As1 O6 Sc3 (P-3)
functional: r2SCAN+D4
density: 3.94 g cm⁻³
decomposition energy (negative if stable): 44 meV per atom

F3 Hg1 Tl3 (Cm)
functional: optB86b-vdW
density: 9.17 g cm⁻³

B4 C4 Sm1 Th1 (P4/m)
functional: r2SCAN
density: 7.18 g cm⁻³
decomposition energy (negative if stable): 15 meV per atom
density of states at the Fermi energy: 0.24 per eV per atom

In1 K1 Ni3 S2 (R-3m)
functional: r2SCAN
density: 4.50 g cm⁻³
cohesion energy: 3.87 eV per atom
density of states at the Fermi energy: 0.128 per eV per atom

Lu1 O4 Pa1 (P4/mmm)
functional: r2SCAN
density: 10.38 g cm⁻³
decomposition energy (negative if stable): -126 meV per atom
cohesion energy: 7.66 eV per atom

ScI3 (scandium(III) iodide) (R-3)
functional: r2SCAN+rVV10
density: 4.66 g cm⁻³
cohesion energy: 3.58 eV per atom
lab value: density 4.7 g/cm³, cohesive energy 3.23 eV per atom (heats of formation)

Fe2 Ge1 Pt1 (F-43m)
functional: r2SCAN
density: 11.75 g cm⁻³
decomposition energy (negative if stable): 112 meV per atom
cohesion energy: 4.87 eV per atom
density of states at the Fermi energy: 0.38 per eV per atom

CdIBr (C2/m)
functional: r2SCAN+rVV10
density: 4.97 g cm⁻³
decomposition energy (negative if stable): 74 meV per atom
cohesion energy: 2.23 eV per atom

K2ZnH4 (potassium tetrahydridozincate) (Pnma)
functional: rev-vdW-DF2
density: 2.18 g cm⁻³
decomposition energy (negative if stable): -39 meV per atom

YRh2Zn3 (Imma), no spin
functional: r2SCAN
density: 8.32 g cm⁻³
cohesion energy: 3.81 eV per atom
density of states at the Fermi energy: 0.406 per eV per atom

half-Heusler lanthanum platinum bismuthide
functional: r2SCAN
density: 10.80 g cm⁻³
decomposition energy (negative if stable): -72 meV per atom
cohesion energy: 5.13 eV per atom
density of states at the Fermi energy: 0.01 per eV per atom

Ca3SbH(BH4)2 (P21), no spin
functional: r2SCAN
density: 2.28 g cm⁻³
cohesion energy: 3.36 eV per atom

LuCoP (P-6m2)
functional: PBE
density: 9.07 g cm⁻³
cohesion energy: 5.26 eV per atom
density of states at the Fermi energy: 0.92 per eV per atom

Li8 S14 Zr5 (C2/m)
functional: r2SCAN
density: 3.19 g cm⁻³
decomposition energy (negative if stable): 23 meV per atom
cohesion energy: 4.77 eV per atom

CaCl2-type calcium dibromide
functional: rev-vdW-DF2
density: 3.44 g cm⁻³
lab value: density 3.353 g/cm³ (given as specific gravity)

Cu2NiGaO6 (R3)
functional: r2SCAN+U
density: 6.19 g cm⁻³
density of states at the Fermi energy: 0.299 per eV per atom